{"compound": "ordered In0.75Ga0.25N", "space_group": "Cm, No. 8", "system": "(111) surface", "method": "r2SCAN meta-GGA", "remark": "may be polar", "E_surf [J m-2]": 1.6}
{"compound": "RbTbCdTe3", "space_group": "Cmcm, No. 63", "system": "(010) surface", "method": "r2SCAN+rVV10", "E_surf [J m-2]": 0.3}
{"compound": "LaAu2Al3", "space_group": "C2/m, No. 12", "system": "(20-1) surface", "method": "r2SCAN meta-GGA", "E_surf [J m-2]": 1.3}
{"compound": "Ru3Si", "space_group": "Fm-3m", "system": "(111) surface", "method": "r2SCAN meta-GGA", "remark": "perhaps lowered by a distortion", "E_surf [J m-2]": 1.9}
{"compound": "MgAg5Al2", "space_group": "Fmm2, No. 42", "system": "(010) surface", "method": "r2SCAN meta-GGA", "E_surf [J m-2]": 0.9}
{"compound": "Nb8Fe", "space_group": "Fmmm, No. 69", "system": "(101) surface", "method": "r2SCAN+rVV10", "E_surf [J m-2]": 2.8}
{"compound": "SrZnSnSe4", "space_group": "Fdd2", "system": "(121) surface", "method": "r2SCAN+rVV10", "E_surf [J m-2]": 0.6}
{"compound": "CaCu5-type LaCu5", "space_group": "P6/mmm", "system": "(20-21) surface", "method": "r2SCAN meta-GGA", "E_surf [J m-2]": 1.3}
{"compound": "HgIn6Te4", "space_group": "P-1, No. 2", "system": "(11-1) surface", "method": "r2SCAN+rVV10", "E_surf [J m-2]": 0.4}
{"compound": "Fe6Co", "space_group": "R-3m, No. 166", "system": "(02-27) surface", "method": "r2SCAN meta-GGA", "E_surf [J m-2]": 2.6}
{"compound": "PdCd6", "space_group": "Cmcm, No. 63", "system": "(112) surface", "method": "r2SCAN meta-GGA", "E_surf [J m-2]": 0.7}
{"compound": "Fe5B2", "space_group": "C2/c, No. 15", "system": "(310) surface", "method": "r2SCAN meta-GGA", "E_surf [J m-2]": 2.6}
{"compound": "CaNiIn3", "space_group": "Pnma, No. 62", "system": "(101) surface, no spin", "method": "r2SCAN meta-GGA", "E_surf [J m-2]": 0.8}
{"compound": "Ca6TiO8", "space_group": "Fm-3m, No. 225", "system": "(100) surface", "method": "r2SCAN meta-GGA", "E_surf [J m-2]": 0.7}
{"compound": "ScHf2NbCo8", "space_group": "R3m, No. 160", "system": "(10-14) surface", "method": "r2SCAN meta-GGA", "E_surf [J m-2]": 2.5}
{"compound": "ScHfSi2", "space_group": "Amm2, No. 38", "system": "(001) surface", "method": "r2SCAN meta-GGA", "E_surf [J m-2]": 1.7}
{"compound": "Fe5Co", "space_group": "P4/mmm", "system": "(102) surface", "method": "r2SCAN meta-GGA", "E_surf [J m-2]": 2.7}
{"compound": "SrZr3N4", "space_group": "R-3m", "system": "(01-18) surface", "method": "r2SCAN meta-GGA", "E_surf [J m-2]": 1.2}
{"compound": "SrPtIn4", "space_group": "Cmcm", "system": "(010) surface", "method": "r2SCAN meta-GGA", "E_surf [J m-2]": 0.8}
{"compound": "Ta5W4", "space_group": "I4/mmm, No. 139", "system": "(001) surface", "method": "r2SCAN meta-GGA", "E_surf [J m-2]": 2.9}
{"compound": "diarsenic pentasulfide", "space_group": "P2_1/c, No. 14", "system": "(110) surface", "method": "r2SCAN+rVV10", "E_surf [J m-2]": 0.1}
{"compound": "BaTaS3", "space_group": "P63/mmc", "system": "(21-30) surface", "method": "r2SCAN meta-GGA", "E_surf [J m-2]": 0.3}
{"compound": "Hf2Zn", "space_group": "I4/mmm", "system": "(102) surface", "method": "r2SCAN meta-GGA", "E_surf [J m-2]": 2.0}
{"compound": "L12 FePd3", "system": "(100) surface", "method": "r2SCAN meta-GGA", "E_surf [J m-2]": 1.9}